DFT results

amorphous SiO2 bearing 4.1 OH groups per square nanometer, surface O atom (bonded to Si, and to O of the adsorbate; accepting an H bond from O; 2.0 Å below the adsorbate-free surface's top heavy atom) beside adsorbed atomic O, θ = 0.69 nm⁻² / r2SCAN on r2SCAN+rVV10 geometries (remark: one small patch, and a learned potential made the glass; the surface is metastable, as it has a lower form; a bond of the surface opens) / Bader effective charge of oxygen in the ground state: -0.84 e